First-principles data

r2SCAN run on monoclinic lithium manganese bromide Li₂MnBr₅ (space group Cm, No. 8), Cd_Mn defect, 1 out of 4 finished: substitution energy = 1.71 eV